[r2SCAN+SOC] intermetallic Ca2GaBi4 (#139), Bi_Ca^{0}, supercell of 28 atoms: density of states within about 0.4 eV of the Fermi energy = 0.424 states/eV per atom
[hybrid DFT (HSE06)] intermetallic AuCu (#51): density of states within about 0.4 eV of the Fermi energy = 0.216 states/eV per atom
[DFT-PBEsol] copper silver bismuth oxide (Cu3AgBi2O6) (#14): density = 8.283 g cm⁻³, mean nearest-neighbour distance = 1.993 angstrom, cell length a = 5.838 angstrom, lattice parameter b = 6.101 angstrom, c-axis lattice parameter = 10.81 angstrom, lattice parameter β (conventional cell) = 122.2 °
[PET-OMAD-S+D3(BJ) (machine-learned potential)] Au2SnS2Te (Cmc21) (remark: doubtful: it relaxed to a cell whose proportions differ from the given one's by over 8%): compression modulus = 34 GPa
[DFT (r2SCAN)] intermetallic Ta3W12Mo (#12), Bi_W (site 5 of 6), 1 of 36 replaced: density of states within about 0.4 eV of the Fermi energy = 0.386 states/eV per atom
[DFT (LDA)] CoFe (Pm-3m), (110) surface, 4.0 Å film: workfunction = 5.19 eV
[DFT (LDA)] intermetallic NbRu2Fe (110) (#123), 6.6 Å slab: net magnetization = 0.79 Bohr magnetons per atom
[HISS] intermetallic Co3PdNi2 (101) (#123), 4.9 Å slab: density of states within about 0.2 eV of the Fermi energy = 0.231 states/eV per atom, spin polarization near the Fermi level = -1.65 %, highest spin magnetic moment among all atomic sites = 2.386 Bohr magnetons